Calculated properties

- zinc blende GaAs (space group F-43m), O_{As}–Sn_{Ga}, charge +1, spin 1/2, about C3v symmetry, nucleus: Ga with 4 As at 2.44 to 2.47 Å, 4.15 Å from the atom with the most spin, mean of 3 alike: PBEsol on HSE06 geometries (remark: this charge is never the stable one; the isotropic part lacks core polarization) Fermi contact term for ⁶⁹Ga 21.0 MHz, axial hyperfine coupling constant b of ⁶⁹Ga (with A∥ = a + 2b) 6.01 MHz
- cubic GaP, point defect W_{Ga}, charge +1, spin 1, about Td symmetry, nucleus: Ga with 4 P at 2.35 to 2.40 Å, 3.89 Å from the atom with the most spin, mean of 12 alike: r2SCAN on HSE06 geometries (remark: the isotropic part lacks core polarization; in a test radical the isotropic part was over 25% off the all-electron value) Fermi contact term for ⁶⁹Ga 60.3 MHz, axial hyperfine coupling constant b of ⁶⁹Ga (with A∥ = a + 2b) 4.15 MHz
- beta-Ga2O3 (space group C2/m), Fe_{Ga}–Ge_{Ga}, charge +1, spin 5/2, on the Ga site with 4 O at a mean 1.84 Å and the Ga site with 6 O at a mean 2.00 Å, about C1 symmetry, nucleus: Ga with 4 O at 1.83 to 1.86 Å, 3.28 Å from the atom with the most spin: DD-PBE0 on HSE06 geometries (remark: the isotropic part lacks core polarization) Fermi contact term for ⁶⁹Ga 5.03 MHz, axial hyperfine coupling constant b of ⁶⁹Ga (with A∥ = a + 2b) 0.80 MHz
- α-GaN, Ca_{Ga}–Mn_{Ga}, charge 0, spin 3/2, about Cs symmetry, nucleus: Ga with 4 N at 1.94 to 1.97 Å, 3.14 Å from the atom with the most spin, mean of 2 alike: r2SCAN on HSE06 geometries (remark: the isotropic part lacks core polarization; in a test radical the isotropic part was over 25% off the all-electron value) Fermi contact term for ⁶⁹Ga 14.4 MHz, axial hyperfine coupling constant b of ⁶⁹Ga (with A∥ = a + 2b) 0.83 MHz